{"formula": "S₃TeTiW", "sg": "P3m1, no. 156", "xc": "PBE+D3(BJ)", "atomic volume [Å³/atom]": 19.2}
{"formula": "Al4PAs3", "sg": "P-4m2", "xc": "r2SCAN", "minimum optical phonon frequency ω_min at the Γ point (imaginary modes negative) [cm^-1]": 90.06}
{"formula": "alpha-germanium(II) telluride", "sg": "R3m, no. 160", "case": "+0.5% [112̄0] uniaxial strain", "xc": "LDA", "E_strained − E_unstrained [meV atom⁻¹]": 0.159, "uniaxial tensile stress (negative in compression) [GPa]": 0.397}
{"formula": "Zr2CN", "sg": "C2/m", "xc": "r2SCAN", "atomic volume [Å³/atom]": 12.6}
{"formula": "Cd₂Te₃Zn", "sg": "P3m1, no. 156", "case": "-3.6% isotropic strain within the (0001) plane", "xc": "HSE06@PBE", "calculated energy gap [eV]": 1.23}
{"formula": "MoCo", "sg": "R-3m", "case": "-1.5% biaxial strain in the (0001) plane", "xc": "PBE", "total magnetic moment per atom [μB/atom]": 0.00}
{"formula": "C₂SiTi", "sg": "P6₃mc, no. 186", "case": "-1.5% isotropic strain within the (0001) plane", "xc": "PBE", "E_strained − E_unstrained [meV atom⁻¹]": 6.035, "mean in-plane stress (negative in compression) [GPa]": -5.421}
{"formula": "NbS₈Ti₂V", "sg": "Pmmm, no. 47", "case": "under +3% shear between [010] and [100]", "xc": "PBE", "mean distance to the closest neighbouring atom [angstrom]": 2.365, "smallest first-neighbour distance of sulfur [angstrom]": 2.319, "maximum first-shell S–neighbour separation r_max [angstrom]": 2.547}